Computed values

Calculations on Li2Mg3H8 (Cmce) with r²SCAN yield a convex hull distance ΔE_hull of 36 meV per atom, a cohesive energy of 2.37 eV/atom and a crystal density of 1.15 g/cm3.